Simulation summary

PBEsol + Boltzmann transport gives Os2Al3 in I4/mmm (remark: the same calculation in r2SCAN missed its lab check) a ρ_a(295 K), phonon-limited of 10.3 μΩ·cm, a phonon-limited electrical resistivity along c at 295 K of 41.7 μΩ·cm and a direction-averaged phonon-limited resistivity at 295 K of 13.7 μΩ·cm.

PBEsol + Boltzmann transport with electron-phonon scattering gives B2 CdCa (remark: the same calculation in r2SCAN missed its lab check) a phonon-limited electrical resistivity at 295 K of 10.8 μΩ·cm and an electron mean free path λ at 295 K, from the ρλ product and the phonon-limited resistivity of 9.84 nm.

RPBE + Boltzmann transport gives ZnPd₅P in P4/mmm (remark: the same calculation in r2SCAN missed its lab check) a ρ_a(295 K), phonon-limited of 14.8 μΩ·cm, a phonon-limited electrical resistivity along c at 295 K of 12.4 μΩ·cm and a direction-averaged phonon-limited resistivity at 295 K of 13.9 μΩ·cm.

RPBE + Boltzmann transport with electron-phonon scattering gives rock salt hafnium carbide (remark: the same calculation in r2SCAN missed its lab check) a phonon-limited electrical resistivity at 295 K of 14.0 μΩ·cm and an electron mean free path λ at 295 K, from the ρλ product and the phonon-limited resistivity of 19.5 nm.

r²SCAN + SOC + Boltzmann transport predicts that Li2PdIn in F-43m (remark: the same calculation in r2SCAN missed its lab check) has a phonon-limited electrical resistivity at 295 K of 8.42 μΩ·cm, a phonon-limited electrical resistivity at 373 K of 10.9 μΩ·cm and a phonon-limited electrical resistivity at 673 K of 20.1 μΩ·cm.

r²SCAN + Boltzmann transport with electron-phonon scattering gives NaCl-type indium monotelluride (remark: this method missed its lab check; without dispersion, so weakly bound layers or chains may lie too far apart; the phonons aren't converged) a phonon-limited electrical resistivity at 295 K of 24.6 μΩ·cm and an electron mean free path λ at 295 K, from the ρλ product and the phonon-limited resistivity of 4.94 nm.

r²SCAN + Boltzmann transport gives Pd₂LaSi₂ in I4/mmm (remark: this method missed its lab check) a ρ_a(295 K), phonon-limited of 25.1 μΩ·cm, a phonon-limited electrical resistivity along c at 295 K of 10.5 μΩ·cm and a direction-averaged phonon-limited resistivity at 295 K of 17.2 μΩ·cm.

PBEsol + Boltzmann transport gives palladium silicide (Pd₂Si) in P6̄2m (remark: the same calculation in r2SCAN missed its lab check) a ρ_a(295 K), phonon-limited of 22.6 μΩ·cm, a phonon-limited electrical resistivity along c at 295 K of 16.4 μΩ·cm and a direction-averaged phonon-limited resistivity at 295 K of 20.1 μΩ·cm.

PBEsol + Boltzmann transport with electron-phonon scattering predicts that Hg3Tl in Pm-3m (remark: the same calculation in r2SCAN missed its lab check) has a phonon-limited electrical resistivity at 295 K of 21.5 μΩ·cm and an electron mean free path λ at 295 K, from the ρλ product and the phonon-limited resistivity of 6.01 nm.

RPBE + Boltzmann transport gives half-Heusler SnAuMg in F4̄3m (remark: the same calculation in r2SCAN missed its lab check) a phonon-limited electrical resistivity at 295 K of 9.30 μΩ·cm, a phonon-limited electrical resistivity at 373 K of 11.9 μΩ·cm and a phonon-limited electrical resistivity at 673 K of 21.7 μΩ·cm.

RPBE + Boltzmann transport predicts that Heusler InNi₂Mg (remark: the same calculation in r2SCAN missed its lab check) has a phonon-limited electrical resistivity at 295 K of 7.11 μΩ·cm, a phonon-limited electrical resistivity at 373 K of 9.13 μΩ·cm and a phonon-limited electrical resistivity at 673 K of 16.8 μΩ·cm.

PBEsol + Boltzmann transport with electron-phonon scattering gives NaCl-type scandium arsenide (remark: the same calculation in r2SCAN missed its lab check) a phonon-limited electrical resistivity at 295 K of 14.0 μΩ·cm and an electron mean free path λ at 295 K, from the ρλ product and the phonon-limited resistivity of 26.4 nm.

PBEsol + Boltzmann transport predicts that B31 nickel monosilicide (remark: the same calculation in r2SCAN missed its lab check) has a ρ_a(295 K), phonon-limited of 8.35 μΩ·cm, an electron-phonon resistivity at 295 K along [010] of 8.87 μΩ·cm, a phonon-limited electrical resistivity along c at 295 K of 8.71 μΩ·cm and a direction-averaged phonon-limited resistivity at 295 K of 8.64 μΩ·cm.

r²SCAN + SOC + Boltzmann transport predicts that half-Heusler PtMgSb in F4̄3m (remark: the same calculation in r2SCAN missed its lab check) has a phonon-limited electrical resistivity at 295 K of 12.0 μΩ·cm, a phonon-limited electrical resistivity at 373 K of 15.4 μΩ·cm and a phonon-limited electrical resistivity at 673 K of 28.2 μΩ·cm.

PBEsol + Boltzmann transport with electron-phonon scattering predicts that NiAs-type nickel antimonide (remark: the same calculation in r2SCAN missed its lab check; may not be converged) has a ρ_a(295 K), phonon-limited of 7.90 μΩ·cm, a phonon-limited electrical resistivity along c at 295 K of 10.3 μΩ·cm, a phonon-limited electrical resistivity at 295 K from the direction-averaged conductivity of 8.58 μΩ·cm and an electron mean free path λ at 295 K, from the ρλ product and the phonon-limited resistivity of 11.1 nm.

RPBE + Boltzmann transport gives D022-TiGa3 in I4/mmm (remark: the same calculation in r2SCAN missed its lab check) a ρ_a(295 K), phonon-limited of 13.3 μΩ·cm, a phonon-limited electrical resistivity along c at 295 K of 14.9 μΩ·cm and a direction-averaged phonon-limited resistivity at 295 K of 13.8 μΩ·cm.

RPBE + Boltzmann transport gives vanadium aluminum carbide MAX phase in P6₃/mmc (remark: the same calculation in r2SCAN missed its lab check) a ρ_a(295 K), phonon-limited of 14.3 μΩ·cm, a phonon-limited electrical resistivity along c at 295 K of 53.5 μΩ·cm and a direction-averaged phonon-limited resistivity at 295 K of 19.0 μΩ·cm.

PBEsol + Boltzmann transport predicts that CrB-type ScSi in Cmcm (remark: the same calculation in r2SCAN missed its lab check) has a ρ_a(295 K), phonon-limited of 43.9 μΩ·cm, an electron-phonon resistivity at 295 K along [010] of 28.1 μΩ·cm, a phonon-limited electrical resistivity along c at 295 K of 8.44 μΩ·cm and a direction-averaged phonon-limited resistivity at 295 K of 17.0 μΩ·cm.

r²SCAN + Boltzmann transport with electron-phonon scattering predicts that AuHf in P4/nmm (remark: this method missed its lab check) has a ρ_a(295 K), phonon-limited of 13.2 μΩ·cm, a phonon-limited electrical resistivity along c at 295 K of 25.7 μΩ·cm, a phonon-limited electrical resistivity at 295 K from the direction-averaged conductivity of 15.8 μΩ·cm and an electron mean free path λ at 295 K, from the ρλ product and the phonon-limited resistivity of 9.22 nm.

PBEsol + Boltzmann transport gives Li5Ni3N3 in P-62m (remark: the same calculation in r2SCAN missed its lab check) a ρ_a(295 K), phonon-limited of 54.0 μΩ·cm, a phonon-limited electrical resistivity along c at 295 K of 1.10 μΩ·cm and a direction-averaged phonon-limited resistivity at 295 K of 3.17 μΩ·cm.

r²SCAN + SOC + Boltzmann transport gives InCu₄Ca in F4̄3m (remark: the same calculation in r2SCAN missed its lab check) a phonon-limited electrical resistivity at 295 K of 14.5 μΩ·cm, a phonon-limited electrical resistivity at 373 K of 18.5 μΩ·cm and a phonon-limited electrical resistivity at 673 K of 33.7 μΩ·cm.

RPBE + Boltzmann transport with electron-phonon scattering gives face-centered cubic lithium a phonon-limited electrical resistivity at 295 K of 9.09 μΩ·cm and an electron mean free path λ at 295 K, from the ρλ product and the phonon-limited resistivity of 10.6 nm.

PBEsol + Boltzmann transport gives C54 TiGe2 in Fddd (with a the shortest axis and c the longest) (remark: the same calculation in r2SCAN missed its lab check) a ρ_a(295 K), phonon-limited of 12.2 μΩ·cm, an electron-phonon resistivity at 295 K along [010] of 14.3 μΩ·cm, a phonon-limited electrical resistivity along c at 295 K of 12.9 μΩ·cm and a direction-averaged phonon-limited resistivity at 295 K of 13.1 μΩ·cm.

r²SCAN + Boltzmann transport predicts that GaPtLi₂ in F4̄3m (remark: this method missed its lab check) has a phonon-limited electrical resistivity at 295 K of 8.53 μΩ·cm, a phonon-limited electrical resistivity at 373 K of 11.0 μΩ·cm and a phonon-limited electrical resistivity at 673 K of 20.3 μΩ·cm.

RPBE + Boltzmann transport gives vanadium (V) in Im3̄m (remark: the mean free path is too short for Boltzmann transport to be reliable) a phonon-limited electrical resistivity at 295 K of 25.7 μΩ·cm, a phonon-limited electrical resistivity at 373 K of 32.9 μΩ·cm and a phonon-limited electrical resistivity at 673 K of 58.5 μΩ·cm.

RPBE + Boltzmann transport gives CsCl-type RuSi in Pm-3m (remark: the same calculation in r2SCAN missed its lab check) a phonon-limited electrical resistivity at 295 K of 4.77 μΩ·cm, a phonon-limited electrical resistivity at 373 K of 6.27 μΩ·cm and a phonon-limited electrical resistivity at 673 K of 11.9 μΩ·cm.

r²SCAN + SOC + Boltzmann transport gives CsCl-type AgLi in Pm3̄m (remark: the same calculation in r2SCAN missed its lab check) a phonon-limited electrical resistivity at 295 K of 7.74 μΩ·cm, a phonon-limited electrical resistivity at 373 K of 9.94 μΩ·cm and a phonon-limited electrical resistivity at 673 K of 18.2 μΩ·cm.

r²SCAN + Boltzmann transport with electron-phonon scattering predicts that ordered Mg₀.₅Hg₀.₅ in Pm3̄m (remark: this method missed its lab check; the phonons aren't converged) has a phonon-limited electrical resistivity at 295 K of 6.74 μΩ·cm and an electron mean free path λ at 295 K, from the ρλ product and the phonon-limited resistivity of 12.0 nm.

r²SCAN + Boltzmann transport gives hcp ruthenium in P6₃/mmc a ρ_a(295 K), phonon-limited of 7.01 μΩ·cm, a phonon-limited electrical resistivity along c at 295 K of 5.39 μΩ·cm and a direction-averaged phonon-limited resistivity at 295 K of 6.37 μΩ·cm.

r²SCAN + Boltzmann transport with electron-phonon scattering predicts that gamma′-AlCu₃ (axes a < c < b) (remark: this method missed its lab check) has a ρ_a(295 K), phonon-limited of 3.47 μΩ·cm, an electron-phonon resistivity at 295 K along [010] of 5.18 μΩ·cm, a phonon-limited electrical resistivity along c at 295 K of 5.16 μΩ·cm, a phonon-limited electrical resistivity at 295 K from the direction-averaged conductivity of 4.44 μΩ·cm and an electron mean free path λ at 295 K, from the ρλ product and the phonon-limited resistivity of 17.2 nm.

r²SCAN + SOC + Boltzmann transport gives Ga₂RhLi in Fm3̄m (remark: the same calculation in r2SCAN missed its lab check) a phonon-limited electrical resistivity at 295 K of 16.9 μΩ·cm, a phonon-limited electrical resistivity at 373 K of 21.6 μΩ·cm and a phonon-limited electrical resistivity at 673 K of 39.2 μΩ·cm.

PBEsol + Boltzmann transport predicts that B33 AlZr (remark: the same calculation in r2SCAN missed its lab check) has a ρ_a(295 K), phonon-limited of 20.2 μΩ·cm, an electron-phonon resistivity at 295 K along [010] of 56.4 μΩ·cm, a phonon-limited electrical resistivity along c at 295 K of 46.2 μΩ·cm and a direction-averaged phonon-limited resistivity at 295 K of 33.8 μΩ·cm.